Simulation summary

formula  space group  theory  result
MnLiFr2H6  #164  DFT-r2SCAN  Vzz at the Mn nucleus -13.0 ×10²¹ V/m²; quadrupole asymmetry parameter for manganese 0.00; absolute value of eQV_zz/h at the manganese nucleus 104 MHz; Mn NQR frequency ν_NQR (highest line) 31.2 MHz; Vzz at the H nucleus 0.73 ×10²¹ V/m²; quadrupole asymmetry parameter for hydrogen 0.05
LaAu2Sn2  P4/nmm  DFT-r2SCAN  Vzz at the La nucleus 3.77 ×10²¹ V/m²; quadrupole asymmetry parameter for lanthanum 0.00; absolute value of eQV_zz/h at the lanthanum nucleus 18.8 MHz; La NQR frequency ν_NQR (highest line) 4.02 MHz
ZnIrNb  #63  DFT-r2SCAN  Vzz at the Nb nucleus 4.49 ×10²¹ V/m²; quadrupole asymmetry parameter for niobium 0.40; absolute value of eQV_zz/h at the niobium nucleus 34.8 MHz; Nb NQR frequency ν_NQR (highest line) 5.72 MHz; Vzz at the Zn nucleus 8.66 ×10²¹ V/m²; quadrupole asymmetry parameter for zinc 0.04
Al3Ga2Ag2  #2  DFT-r2SCAN  Vzz at the Ag nucleus -0.70 ×10²¹ V/m²; quadrupole asymmetry parameter for silver 0.77; Vzz at the Ga nucleus 1.61 ×10²¹ V/m²; quadrupole asymmetry parameter for gallium 0.76; absolute value of eQV_zz/h at the gallium nucleus 6.67 MHz; Ga NQR frequency ν_NQR (highest line) 3.64 MHz
Ti4Ir5In  P4/mmm  DFT-r2SCAN  Vzz at the In nucleus -3.38 ×10²¹ V/m²; quadrupole asymmetry parameter for indium 0.00; absolute value of eQV_zz/h at the indium nucleus 63.0 MHz; In NQR frequency ν_NQR (highest line) 10.5 MHz
CaVAs2O7  P21/c  r²SCAN+U  Vzz at the Ca nucleus 3.30 ×10²¹ V/m²; quadrupole asymmetry parameter for calcium 0.04; absolute value of eQV_zz/h at the calcium nucleus 3.26 MHz; Ca NQR frequency ν_NQR (highest line) 0.698 MHz; Vzz at the V nucleus 3.59 ×10²¹ V/m²; quadrupole asymmetry parameter for vanadium 0.76
perovskite-type NbRbO3  #38  DFT-r2SCAN  Vzz at the Rb nucleus 0.39 ×10²¹ V/m²; quadrupole asymmetry parameter for rubidium 0.18; absolute value of eQV_zz/h at the rubidium nucleus 1.24 MHz; Rb NQR frequency ν_NQR (highest line) 0.625 MHz; Vzz at the Nb nucleus -6.84 ×10²¹ V/m²; quadrupole asymmetry parameter for niobium 0.58
AlFe2  #62  DFT-r2SCAN  Vzz at the Al nucleus -0.85 ×10²¹ V/m²; quadrupole asymmetry parameter for aluminum 0.35; absolute value of eQV_zz/h at the aluminum nucleus 3.00 MHz; Al NQR frequency ν_NQR (highest line) 0.879 MHz